Calculated properties

compound & system & method & remark & result \\
\hline
clean Ru(0001) surface & reaction Hf(MeCp)2Me2 → C14H19Hf* + H* (by C-H scission; Hf(MeCp)2Me2 = dimethylbis(methylcyclopentadienyl)hafnium) at a full inhibitor layer of (dimethylamino)trimethylsilane (bound by SiMe3(NMe2) → SiC5H14N* + ½ H2; 1.9 per nm²), 1.57 nm² cell & r2SCAN+rVV10 & the inhibitors move aside, over an unknown barrier & reacting C-H distance at the transition state 1.54 Å; reacting H-Ru distance at the transition state 1.68 Å; reacting C-Ru distance at the transition state 2.18 Å \\
clean W(110) surface & reaction Hf(NMe2)4 → C8H23HfN4* + H* (by C-H scission; Hf(NMe2)4 = tetrakis(dimethylamido)hafnium) at a full inhibitor layer of phenol (bound by phenol → C6H5O* + ½ H2; 2.7 per nm²), less one molecule per cell,, 1.48 nm² cell & r2SCAN+rVV10 & an unconfirmed saddle & reacting C-H distance at the transition state 1.78 Å; reacting H-W distance at the transition state 1.92 Å; reacting C-W distance at the transition state 3.13 Å \\